{"formula": "scheelite-type SrZnF4", "xc": "HSE06", "E_form [eV per atom]": -3.3}
{"formula": "Nb6Mo", "sg": "C2/m", "xc": "HSE06", "E_form [eV per atom]": 0.0}
{"formula": "WRu3C4", "sg": "R3m, #160", "xc": "LDA", "remark": "doubtful: it relaxed to a cell whose proportions differ from the given one's by over 8%", "E_form [eV per atom]": 0.5}
{"formula": "ZnTe", "sg": "I4/m", "xc": "PBEsol", "E_form [eV per atom]": -0.3, "experiment": "ZnTe (F-43m): formation enthalpy = -28.1 kcal/mol, or -0.609 eV/atom (298 K)"}
{"formula": "Ta2Mn3Be", "sg": "R-3m, #166", "xc": "PBEsol", "E_form [eV per atom]": -0.3}
{"formula": "YSc2InN4", "sg": "Pmmm, #47", "xc": "PET-OMat-S (machine-learned potential)", "E_form [eV per atom]": -1.3}
{"formula": "Zr2NiPb", "sg": "P2_1/m, #11", "xc": "PBEsol", "E_form [eV per atom]": -0.3}
{"formula": "Ge5SSe2Te2", "sg": "Cm", "xc": "PBEsol", "E_form [eV per atom]": -0.2}
{"formula": "InGa3Sb2As2", "sg": "Pm, #6", "xc": "r2SCAN+SOC", "E_form [eV per atom]": -0.3}
{"formula": "Zn2GeSiSbAs3", "sg": "P1, #1", "xc": "MACE-MPA-0 (machine-learned potential)", "E_form [eV per atom]": -0.1}
{"formula": "Ag2SnSeTe2", "sg": "Cmc2_1, #36", "xc": "r2SCAN+D3(BJ)", "remark": "doubtful: it includes the strain energy of another functional's geometry", "E_form [eV per atom]": -0.2}
{"formula": "CsLiZrF6", "sg": "P312", "xc": "WC", "E_form [eV per atom]": -3.5}
{"formula": "AgC2Se2O6F6", "sg": "P-1", "xc": "r2SCAN", "remark": "doubtful: it includes the strain energy of another functional's geometry", "E_form [eV per atom]": -1.0}
{"formula": "Pt6CdAg3", "sg": "Pm", "xc": "PBEsol", "E_form [eV per atom]": -0.1}
{"formula": "Rb2CrBr4", "sg": "I4/mmm", "xc": "r2SCAN+rVV10", "remark": "doubtful: it includes the strain energy of another functional's geometry", "E_form [eV per atom]": -1.8}
{"formula": "Rh5Pt", "sg": "P4/mmm, #123", "xc": "MS-PBEl", "E_form [eV per atom]": 0.0}
{"formula": "GaAl3N3As", "sg": "Cm", "xc": "PET-MAD-S 1.6 (machine-learned potential)", "E_form [eV per atom]": -0.8}
{"formula": "TiRuWN3", "sg": "P-6, #174", "xc": "PBEsol", "E_form [eV per atom]": -0.7}
{"formula": "Mg3ZnZr4Bi4", "sg": "I4mm, #107", "xc": "rev-vdW-DF2", "remark": "doubtful: it includes the strain energy of another functional's geometry", "E_form [eV per atom]": -0.4}
{"formula": "KPt2P2", "sg": "I4/mmm, #139", "xc": "PBEsol", "E_form [eV per atom]": -0.5}
{"formula": "SrCuP", "sg": "F-43m, #216", "xc": "HSE06", "E_form [eV per atom]": -0.5}
{"formula": "MgGa2Te3Se", "sg": "P1, #1", "xc": "rev-vdW-DF2", "remark": "doubtful: it includes the strain energy of another functional's geometry", "E_form [eV per atom]": -0.5}
{"formula": "Ti4Si3Ge", "sg": "Cm, #8", "xc": "RPA@r2SCAN", "E_form [eV per atom]": -0.7}
{"formula": "L12 Pt3Pb", "sg": "Pm-3m", "xc": "rSCAN", "E_form [eV per atom]": -0.2}
{"formula": "MoAlSi", "sg": "P3_212, #153", "xc": "HSE06", "remark": "doubtful: it includes the strain energy of another functional's geometry", "E_form [eV per atom]": -0.4}
{"formula": "Cd4SSe3", "sg": "R3m, #160", "xc": "PBEsol", "E_form [eV per atom]": -0.6}
{"formula": "Ag2SiS3", "sg": "Cmc2_1, #36", "xc": "LDA", "E_form [eV per atom]": -0.5}
{"formula": "Ba3SrCl8", "sg": "Pm-3m, #221", "xc": "revTPSS", "remark": "doubtful: it includes the strain energy of another functional's geometry", "E_form [eV per atom]": -2.6}
{"formula": "Na3Li3TePo2", "sg": "Imm2, #44", "xc": "r2SCAN", "E_form [eV per atom]": -1.0}
{"formula": "ReCoB2", "sg": "Amm2, #38", "xc": "MACE-MPA-0 (machine-learned potential)", "E_form [eV per atom]": -0.2}
{"formula": "CuAlS2", "sg": "P3m1, #156", "xc": "LDA", "E_form [eV per atom]": -0.8}
{"formula": "Cu2Au7", "sg": "P-31m, #162", "xc": "r2SCAN", "E_form [eV per atom]": 0.0}